Calculated properties

formula & method & remark & E$_{TS}$ − E$_{IS}$, with the adsorbed reactant as initial state [eV] & transition-state energy relative to the gas-phase reactant [eV] \\
\hline
*CH$_3$CH$_2$CH$_2$CH$_3$ → *CH$_3$CH$_2$CH$_2$CH$_2$ + *H on Ni$_2$Al$_3$(10$\bar{1}$1) (Al-terminated) & r²SCAN+rVV10//rev-vdW-DF2 & the same calculation in rev-vdW-DF2 missed its lab check & 1.21 & 0.82 \\